Computed values

| formula | theory | shortest interfacial Si–Ti bond, adsorbate Si to surface Ti [Å] | shortest Si-Si bond length at the adsorbate/surface interface [Å] | largest Cl-Si bond length inside the adsorbate [Å] |
|---|---|---|---|---|
| SiCl$_{3}$ on the Si-terminated (111) surface of C54-phase TiSi$_{2}$ | rev-vdW-DF2 | 2.61 | 2.92 | 2.13 |